Task: estimate the PBE+D3(BJ) result for a (110)-oriented tetragonal Ba₂S₃ surface [I4₁md] (8.6 Å thick film).
Answer: ionization energy 4.2 eV